| crystal | symmetry | system | method | remark | result |
|---|---|---|---|---|---|
| GaAs | - | Zn–vacancy complex (ZnGa–VAs), spin magnetic moments of 0 and 1 μB in charge states 0 and -1, respectively, metastable in charge state 0 | DD-r2SCAN | one charge is never the lowest (negative U) | (-1/0) thermodynamic transition level above the valence band edge 1.04 eV; (-1/0) thermodynamic transition level below the conduction band edge 0.31 eV |
| B-Ta₂O₅ | - | Co dopant on a Ta site (CoTa) | DD-RSH-CAM | less sure for a partly filled d or f shell; an unsure finite-size correction; the carriers may be the host's own; a charge may not be stable; this method missed its lab check | (+4/+6) thermodynamic transition level above the valence band edge 1.43 eV; (+4/+6) thermodynamic transition level below the conduction band edge 4.21 eV |
| 4H-SiC | - | P–H complex (P_C–Hᵢ), at the k site of the C sublattice, magnetization 0 μB (charge state +2) and 1 μB (charge state +1), metastable geometry in charge state +1 | DD-r2SCAN | one charge is never the lowest (negative U); it has rearranged away from the named sites; the pair isn't bound at some charges | (+1/+2) thermodynamic transition level above the valence band edge 2.79 eV; (+1/+2) thermodynamic transition level below the conduction band edge 0.71 eV |
| HfSiO₄ | I4₁/amd, No. 141 | vanadium dopant on a Si site | HSE06 hybrid DFT | less sure for a partly filled d or f shell; the host's gap may be too narrow; this method missed its lab check | (0/+1) thermodynamic transition level above the valence band edge 3.22 eV; (0/+1) thermodynamic transition level below the conduction band edge 4.02 eV; (-1/0) thermodynamic transition level above the valence band edge 4.25 eV; (-1/0) thermodynamic transition level below the conduction band edge 2.99 eV; (-2/-1) thermodynamic transition level above the valence band edge 6.58 eV; (-2/-1) thermodynamic transition level below the conduction band edge 0.66 eV |